First-principles data

When SiH4 adsorbed at the bare (001) facet of anatase-phase TiO2 (intact molecule, surface coverage 0.78 nm^-2) is calculated with r²SCAN+rVV10 (remark: the real surface's reconstruction is left out; at best metastable, as a reacted form is lower in r2SCAN+rVV10), the shortest H-Ti bond length between adsorbate and surface is 1.89 Å, the shortest Si-O bond length between adsorbate and surface is 1.64 Å and the largest change in silicon-hydrogen bond length on adsorption is 0.212 Å.
When NbRh (#10) is calculated with r²SCAN + spin-orbit coupling (remark: not checked against measurements; the phonons aren't converged; the lattice has imaginary phonons at 295 K in one or more functionals), the (ρλ)_xx along a, constant mean free path is 6.82 ×10⁻¹⁶ Ω m², the ρ·λ figure of merit along b (yy, constant mean free path) is 6.57 ×10⁻¹⁶ Ω m², the zz component of the ρλ product, constant mean free path approximation is 12.3 ×10⁻¹⁶ Ω m², the resistivity–mean free path product ρλ, xz component, constant-λ approximation is -0.228 ×10⁻¹⁶ Ω m² and the (ρ₀λ)_avg, average over transport directions, constant mean free path is 7.89 ×10⁻¹⁶ Ω m².